Ti3WC2As2 (P3m1) was studied in PBEsol (remark: doubtful), where its resistivity at 300 K equals 31.4 μΩ cm.
Ge₂Si₃C₂ (#160) (under 4 GPa) was studied in PBEsol, where its volume equals 14.2 Å³ per atom.
Cd₂TiSe₂S₂ (#42) (fixed Cd₂SnSe₂S₂ cell) was studied in r2SCAN, where its static dielectric constant equals 11.8.
Within MS2, LiZrRhGe (F-43m) is found to have a volume of 14.9 Å³ per atom.
Within HSE06, Sn₂SiGeO₈ (#119) is found to have a computed smallest direct gap of 3.673 eV.
Zr₃Ni₂Ga (#123) was studied in WC (remark: doubtful: it includes the strain energy of another functional's geometry), where its formation energy equals -0.43 eV per atom.
CdBeSSe (#156) was studied in HISS, where its mean electron effective mass equals 0.29 electron masses.
CaO₂ (#33) (ε_biax = -2% in the (001) plane) was studied in BLYP, where its energy relative to the unstrained cell equals 5.128 meV/atom and its mean in-plane stress, positive in tension equals -3.119 GPa.
Within LDA, PbTi₂SnO₆ (#38) (remark: doubtful: it relaxed to a cell whose proportions differ from the given one's by over 8%; without LO-TO splitting) is found to have a highest zone-center phonon frequency of 835 cm⁻¹.
Within HISS, ZnLaSn (#139) is found to have a computed band gap of 0.00 eV.
Ag2HgGeSSe3 (Cm) (+1% biaxial strain in the (001) plane) was studied in LDA, where its energy relative to the unstrained cell equals 0.680 meV/atom and its mean in-plane stress, positive in tension equals 0.448 GPa.
VAu4 (I4/mmm) (+3% biaxial strain in the (001) plane, other dimensions held) was studied in LDA, where its density of states within about 0.2 eV of the Fermi level equals 0.670 states/eV per atom, its energy relative to the unstrained cell equals 33.23 meV/atom and its mean in-plane stress, positive in tension equals 10.58 GPa.
InAlS₃ (#161) (-4.5% uniaxial strain parallel to [0001]) was studied in PET-OMat-S (machine-learned potential), where its energy relative to the unstrained cell equals 12.72 meV/atom and its uniaxial stress, positive in tension equals -4.503 GPa.
Within rev-vdW-DF2, Ba₂AuCuAl₆ (#166) is found to have a density of states within about 0.2 eV of the Fermi level of 0.342 states/eV per atom.
YScCTe (#186) was studied in PET-MAD-S 1.6 (machine-learned potential) (remark: without LO-TO splitting), where its highest zone-center phonon frequency equals 493 cm⁻¹.
Pt₅In (#12) was studied in PBEsol, where its density of states within about 0.4 eV of the Fermi level equals 0.898 states/eV per atom.